Computed values

Within GGA-PBEsol, 2D GeS (monolayer, SnS prototype) (in a form with the polar displacement turned along the zigzag axis, on the polar form's lattice) (remark: not checked against measurements) is found to have a total energy minus that of the polar form of 92.48 meV per 4-atom cell.